Simulation summary

[DFT-HSE06] oxygen vacancy with incorporated nitrogen near the interface between amorphous SiO2 and the amorphous InGaZnO4 beneath it, within non-crystalline InGaZnO4, 1.3 Å from interface no. 1 (remark: one site in one model; a lower structure may be missing; the passivant doesn't stay bonded at the defect; includes a wider rearrangement of the stack; an unsure charge correction; not checked against measurements): energy released on binding a free N atom, with the Fermi level at the valence-band maximum of amorphous InGaZnO4 = 4.97 eV, binding energy with respect to atomic N (positive = exothermic binding) at EF = EV + Eg/2 of amorphous InGaZnO4 = 2.35 eV